baddeleyite-type hafnium oxide, Rh$_{i}$ defect, charge 0, spin 1/2, about C1 symmetry, nucleus: O with 3 Hf at 2.10 to 2.14 Å and 1 Rh at 2.22 Å, 2.22 Å from the atom with the most spin; PBEsol on HSE06 geometries (remark: this charge is never the stable one; the sign means little, as η is near 1); quadrupole coupling eQVzz/h of ¹⁷O 2.50 MHz